{"formula": "Ag2 Si1 Te3(010)", "sg": "Cmc21", "case": "t_film = 11.4 Å", "xc": "mTASK", "ionization potential (IP) [eV]": 5.04}
{"formula": "TlOCl", "sg": "Pmmn", "case": "sheet, 3 layers", "xc": "rVV10", "ionization potential (IP) [eV]": 7.64}
{"formula": "Fr1 Ga1 P1(100)", "sg": "Immm", "case": "t_film = 3.9 Å", "xc": "PBEsol", "ionization potential (IP) [eV]": 3.52}
{"formula": "Ca2VO4", "case": "(010) film, about 14 Å thick (on the ordered crystal's own axes), with Pb for the outermost Ca", "xc": "r²SCAN", "ionization potential (IP) [eV]": 3.87}
{"formula": "Sn2WMo2S10", "sg": "Cm", "case": "sheet, 2 layers", "xc": "LDA", "ionization potential (IP) [eV]": 5.87}
{"formula": "S1 Sc1 Se1(001)", "sg": "C2/m", "case": "t_film = 15.1 Å", "xc": "LDA", "ionization potential (IP) [eV]": 5.11}
{"formula": "K1 O2 Sc1(11-20)", "sg": "P63/mmc", "case": "t_film = 8.0 Å", "xc": "LDA", "ionization potential (IP) [eV]": 3.54}
{"formula": "As1 Cd1 Cs1(100)", "sg": "P4/nmm", "case": "t_film = 9.2 Å", "xc": "HISS", "ionization potential (IP) [eV]": 3.24}